First-principles data

WMoGa2O8F2 in P-4m2 by PET-OMat-S (machine-learned potential) (remark: doubtful: the cell and its end members may not have kept one structure) → mixing energy relative to GaMoO4F and GaWO4F in the P4/nmm structure 0.187 meV/atom